Calculated properties

gaseous Ag(N2)⁺, singlet, cation of: (dinitrogen)silver by ωB97X-D3(BJ) -> Ag-N distance (center to ligand) 2.287 Å
gaseous Ag(NEt2) by PBE0-D3(BJ) -> Ag-N distance (centre to ligand) 2.076 Å, intrinsic atomic orbital charge on the central Ag 0.44 e, Bader charge on the central Ag 0.39 e